Computed values

Q: What does DFT (LDA) give for Al₄Ni (R3̄m, No. 166)?
A: The electronic density of states near the Fermi level (within about 0.2 eV) is 0.368 states/eV per atom.

Task: estimate the LDA (VWN) result for C15 Ir₂Y (Fd3̄m, No. 227) ((001) biaxial strain, ε = -1.5%).
Answer: electronic density of states near the Fermi level (within about 0.2 eV) 0.596 states/eV per atom

Task: estimate the DFT (r2SCAN) result for TiPtNi2Si4 (Pm) (+1.6% biaxial strain in the (001) plane).
Answer: electronic density of states near the Fermi level (within about 0.2 eV) 0.322 states/eV per atom

Task: estimate the DFT (PBE) result for STeTi (P6₃mc, No. 186) (using the MoSTe cell parameters).
Answer: electronic density of states near the Fermi level (within about 0.2 eV) 1.016 states/eV per atom

Task: estimate the DFT (PBEsol) result for AsCdPd₅ (P4/mmm, No. 123) (ε_[001] = -2.25%, uniaxial).
Answer: electronic density of states near the Fermi level (within about 0.2 eV) 0.376 states/eV per atom

Task: estimate the DFT (PBE) result for AsGa₂In₃N₄ (Imm2, No. 44).
Answer: electronic density of states near the Fermi level (within about 0.2 eV) 0.083 states/eV per atom

Q: What does DFT (PBE) give for C₃HfWZr (P3m1, No. 156) (using the ZrWTaC₃ cell parameters)?
A: The electronic density of states near the Fermi level (within about 0.2 eV) is 0.249 states/eV per atom.

Q: What does PBE+D3(BJ) give for 1T-vanadium(IV) telluride (+3% strain along the [0001] axis, no transverse cell relaxation)?
A: The electronic density of states near the Fermi level (within about 0.2 eV) is 0.669 states/eV per atom, the avg. Fermi velocity vF is 3.152 10⁵ m/s, the near-EF spin polarization is 6.15 %, the max. atomic spin moment ms is 0.795 μ_B, the energy difference ΔE with respect to the unstrained lattice is 2.580 meV per atom and the uniaxial stress (tension positive) is 1.220 GPa.

Q: What does rev-vdW-DF2 give for AlTa (Cmmm, No. 65)?
A: The electronic density of states near the Fermi level (within about 0.2 eV) is 0.370 states/eV per atom.

Q: What does RPBE give for SnTe₂Zn (R3̄m, No. 166) (under an applied pressure of 3 GPa)?
A: The electronic density of states near the Fermi level (within about 0.2 eV) is 0.263 states/eV per atom and the avg. Fermi velocity vF is 6.847 10⁵ m/s.

Task: estimate the DFT (r2SCAN) result for Mo₃N₄Ta (R3̄m, No. 166) (under an applied pressure of 12 GPa).
Answer: electronic density of states near the Fermi level (within about 0.2 eV) 0.596 states/eV per atom

Task: estimate the WC result for CaCu5-type Co₅Gd.
Answer: electronic density of states near the Fermi level (within about 0.2 eV) 1.671 states/eV per atom, near-EF spin polarization -77.44 % and max. atomic spin moment ms 6.772 μ_B